Calculated properties

DFT (r2SCAN) run on NaY(CO3)2 (R-3) finished: calculated band gap = 5.21 eV
DFT (r2SCAN) run on TiFeSi (P-62m), no spin finished: bulk modulus = 203 GPa